Calculated properties

Ga2HgO6Sr2 in R-3m, in the Ba2HgGa2O6 lattice
functional: PBE+D3
electron band mass: 0.21 m_e

GaInLu2O6 in R3
functional: GGA-PBEsol
electron band mass: 0.29 m_e